Calculated properties

Task: estimate the r2SCAN molecular dynamics result for one impact of a neutral 50 eV Ar atom on F-terminated Si(100)-(2×1) (one F per dimer atom) (impinging along the normal, 0.1 Å off the middle of the widest gap between top atoms, lateral distances 1.89 Å to Si sitting 1.2 Å below the top and 0.15 Å to Si sitting 2.5 Å below the top, 0 K slab, depths referenced to the host's top atom (positive below, negative above)) (remark: the slab is thin for this impact; one trajectory, not a mean).
Answer: depth of the projectile (at 503.9 fs) 3.18 Å

Q: What does r2SCAN molecular dynamics give for one impact of a neutral 50 eV Ar atom on uncovered Mo(110) substrate (incidence ⊥ surface, top-layer Mo 0.87 Å off the incident axis, another Mo 0.84 Å off it at depth 2.1 Å, slab T = 0 K, depth from the top host atom (+ below, − above)) (remark: one trajectory, not a mean)?
A: The depth of the projectile (at 0.8 fs) is -4.12 Å, the depth of the projectile (at 5 fs) is -3.47 Å, the depth of the projectile (at 9.2 fs) is -2.82 Å, the depth of the projectile (at 13.4 fs) is -2.17 Å, the depth of the projectile (at 17.7 fs) is -1.52 Å and the depth of the projectile (at 23 fs) is -0.92 Å.

Task: estimate the r2SCAN molecular dynamics result for one impact of a neutral 50 eV Ar atom on HCl-dosed α-quartz SiO₂(0001) (9.7 geminal silanols nm⁻², 2.8 HCl nm⁻²) (incident along the normal, on a line that passes 1.88 Å from Cl 2.1 Å above the top and 0.48 Å from H 0.6 Å above the top, slab at 0 K, depths below the host's highest atom, negative above it) (remark: the slab is thin for this impact; one trajectory, not a mean).
Answer: depth of the projectile (at 26.5 fs) -1.48 Å, depth of the projectile (at 29.8 fs) -1.09 Å, depth of the projectile (at 52.6 fs) 0.13 Å, depth of the projectile (at 130.4 fs) 1.34 Å, depth of the projectile (at 243.5 fs) -0.77 Å and depth of the projectile (at 314.6 fs) -2.46 Å

Task: estimate the r2SCAN molecular dynamics result for one impact of a neutral 25 eV Ar atom on hydroxylated monoclinic HfO₂ (1̄11) with terminal and bridging OH densities of 2.3 and 2.3 nm⁻², after substitution of Cl for OH at 3.1 nm⁻² (θ = 0° from the surface normal, impact parameter b = 0.33 Å (Hf, depth 1.4 Å) and 1.66 Å (O, depth 0.9 Å), T_slab = 0 K, depth = 0 at the topmost host atom, negative above) (remark: one trajectory, not a mean).
Answer: depth of the projectile (at 38 fs) -0.35 Å, depth of the projectile (at 47 fs) -0.96 Å, depth of the projectile (at 56 fs) -1.59 Å, depth of the projectile (at 65 fs) -2.22 Å, depth of the projectile (at 83 fs) -3.50 Å and depth of the projectile (at 92 fs) -4.14 Å

Task: estimate the r2SCAN molecular dynamics result for one impact of a neutral 35 eV Ar atom on uncovered Cu(111) substrate (launched straight down at a 0 K slab, toward a spot 0.1 Å from the middle of the widest space between top atoms, on a line 1.36 Å from one top Cu and 1.47 Å from a second, depths counted down from the highest host atom, negative values lying above it) (remark: one trajectory, not a mean).
Answer: depth of the projectile (at 27.8 fs) -0.50 Å, depth of the projectile (at 41.2 fs) 0.23 Å, depth of the projectile (at 113.6 fs) 0.21 Å, depth of the projectile (at 158.6 fs) -1.08 Å, depth of the projectile (at 197.5 fs) -2.38 Å and depth of the projectile (at 235.5 fs) -3.68 Å

Q: What does r2SCAN molecular dynamics give for one impact of a neutral 25 eV Ar atom on initially clean W(110) carrying 14.2 O per square nanometre (along the surface normal, aiming point 0.1 Å from the uppermost W atom, trajectory missing O 1.2 Å above the top by 1.59 Å and O 1.2 Å above the top by 1.61 Å, 0 K slab, depth d > 0 below the host's highest atom, d < 0 above it) (remark: one trajectory, not a mean)?
A: The depth of the projectile (at 44.3 fs) is -2.12 Å, the depth of the projectile (at 54.9 fs) is -2.76 Å, the depth of the projectile (at 65.2 fs) is -3.40 Å and the depth of the projectile (at 75.4 fs) is -4.04 Å.

Q: What does r2SCAN molecular dynamics give for one impact of a neutral 50 eV Ar atom on clean Si₀.₅Ge₀.₅(100)-p(2×2) surface with buckled dimers (incident along the normal, aimed at a point 0.1 Å from the highest Si atom, on a line that passes 0.10 Å from Si 0.9 Å below the top and 1.97 Å from Ge 3.1 Å below the top, slab at 0 K, at the moment of the greatest force on the projectile) (remark: the slab is thin for this impact; one trajectory, not a mean)?
A: The depth of the projectile (below the host's highest atom, negative above it) is -0.21 Å.